Computed values

crystal; symmetry; system; observed; method; remark; computed band-gap energy [eV]
tetragonal caesium silver antimony bromide; P4/mmm; under 6 GPa; Cs2AgSbBr6 (double perovskite, Fm-3m) at ambient pressure: band gap = 1.64 eV (indirect); PBE; -; 0.0
rhombohedral CuNbO3; R-3; -; CuNbO3 (phase not stated): band gap = 2.0 eV (approximate); PBE; -; 1.2
Pb2MnN2; I4/mmm; -; -; r2SCAN+rVV10; -; 0.0
B2 potassium bromide; -; under 8 GPa; KBr (NaCl structure, Fm-3m) at ambient pressure: band gap = 7.5 eV (approximate value); HSE06@PBE; -; 6.3
cubic ScPb2TaO6; -; -; -; mBJ; -; 3.7
tetragonal PbSiC2; P-4m2; in the SnSiC2 lattice; -; HSE06; -; 1.9
TiTaAl6; Cmmm; +1.5% biaxial strain in the (001) plane; -; PBE; -; 0.0
As2Se3; C2/m; -; As2Se3 (amorphous): optical gap = 1.73 eV (optical absorption and reflectivity); PBE+D3(BJ); -; 0.5
orthorhombic PdNi3Si4; Pmc21; -; -; PBE+rVV10L; -; 0.0
trigonal Sn3SiGe5C9; P31m; (0001) in-plane biaxial strain of +1%; -; LDA; -; 1.3
tetragonal PbAl2ZrO6; I-42m; -; -; r2SCAN; -; 2.2
hexagonal LaKO2; P63/mmc; -; -; PBE; -; 1.2
trigonal In5GaTe2Se4; P3m1; uniaxial [11-20] strain of +1%; -; PBE+D3; doubtful: the gap is so narrow that the bands may be crossed or inverted; 0.1
ReO3-type tungstia; -; (110) in-plane biaxial strain of -2%; unstrained WO3 (P21/c): band gap = 2.7 eV; HSE06@PBE; -; 2.1
cubic ordered InSb0.75P0.25; P-43m; -; -; r2SCAN; doubtful: so small a gap may close between the k-points; 0.0
HfNiGe2; Pmc21; +1% biaxial strain in the (001) plane; -; RPBE; -; 0.0
hexagonal Ti4MoN5; P-6m2; -; -; revPBE; -; 0.0
orthorhombic Pb3CdSeTe3; Pmmm; -; -; r2SCAN; -; 0.0
rhombohedral NaLiNb2O6; R3; strained +2.25% in shear between [0001] and [11-20]; -; PBE0; -; 5.2
TiV3O6; R3; +0.5% biaxial strain in the (0001) plane; -; HSEsol; -; 0.0
monoclinic MgCdW2O8; P2; uniaxial [001] strain of +1.2%; -; MS2; -; 3.3
trigonal GeSi5C6; P3m1; (0001) in-plane biaxial strain of -4.5%; -; GW (G0W0@PBE); -; 2.1
2H-copper(I) gallium oxide; -; -; CuGaO2 (delafossite): optical gap = 3.6 eV (direct absorption edge); PBEsol; -; 1.0
tetragonal TiNiSi2; P4/mmm; (110) in-plane biaxial strain of -0.75%; -; PBEsol; -; 0.0
trigonal GaInBN3; P3m1; -; -; PBE; -; 1.0
KScO2; R-3m; +0.8% biaxial strain in the (0001) plane; -; PW91; -; 3.7
vacancy-ordered double perovskite Rb2WCl6; Fm-3m; -; -; r2SCAN; -; 0.0
rhombohedral PbCdSSe; R3m; -; -; mBJ; -; 1.4
HgZn3S4; Pm; +3% biaxial strain in the (010) plane; -; r2SCAN; -; 1.2
orthorhombic CdCu; Amm2; in the AuCu lattice; -; PBEsol; -; 0.0
CaCdBiF; P4/nmm; -; -; BLYP; -; 0.2
Sc4AlGaN6; C2; -; -; HSE03; -; 1.7